Computed values

crystal	case	functional	pairing energy (Ca(Hf) (q = -2) + Sc(Hf) (q = -1) ⇌ (Ca(Hf)–Sc(Hf)) (q = -3), positive = bound) [eV]
m-HfO2	defect pair of a Sc-for-Hf substitution and a Ca-for-Hf substitution (ScHf–CaHf)	HSE06	-0.34